First-principles data

Calculations on an O vacancy with added H near the interface of SiO2 on the polar faces of GaN (1.4 Å inside the a-SiO2 layer, measured from interface 2 with the N-face (000-1) of GaN) with HISS (remark: one site in one model; the passivant doesn't stay bonded at the defect; a nearby site is lower; a lower state of another sort isn't counted; includes a wider rearrangement of the stack; the same calculation in HSE06 missed its lab check) yield an ε(+3/+1) − E_VBM, GaN of 2.01 eV.